Au on Si's site next to Te on Si's site in diamond cubic Si (Fd-3m) (charge +1, spin 1, about C3v symmetry, nucleus: Te with 3 Si at 2.57 Å and 1 Au at 2.74 Å, part of the defect, 2.74 Å from the atom with the most spin) was studied in r2SCAN on HSE06 geometries (remark: the ground state is unsure; the isotropic part lacks core polarization; in a test radical the isotropic part was over 25% off the all-electron value), where its isotropic ¹²⁵Te hyperfine coupling a equals 38.7 MHz and its axial ¹²⁵Te hyperfine coupling b (A∥ = a + 2b) equals 4.08 MHz.